{"formula": "EuAl3AmO7", "sg": "Cmm2", "xc": "r2SCAN", "mean atomic volume [Å3/atom]": 13.2}
{"formula": "ErIrSi", "sg": "Pnma", "xc": "r2SCAN", "minimum iridium–silicon bond distance d_min [Å]": 2.46, "minimum erbium–silicon bond distance d_min [Å]": 2.90}
{"formula": "Cs2SeI2Br4", "sg": "I4/mmm", "xc": "r2SCAN+rVV10 shifted to the HSE06 gap", "RI (long-wavelength limit)": 3.81, "ion-clamped dielectric constant": 14.5, "optical birefringence (λ → ∞)": 3.345, "birefringence Δn at 589 nm": 2.063, "photon energy at which the direct absorption coefficient reaches 1 μm⁻¹ [eV]": 0.95, "calculated blueshift of the absorption onset from the bandgap [eV]": 0.00}
{"formula": "Ag5SbO4", "sg": "C2/m", "xc": "r2SCAN", "mean atoms-in-molecules (AIM) charge on Ag [e]": 0.38, "mean atoms-in-molecules (AIM) charge on Sb [e]": 2.94, "mean atoms-in-molecules (AIM) charge on O [e]": -1.21}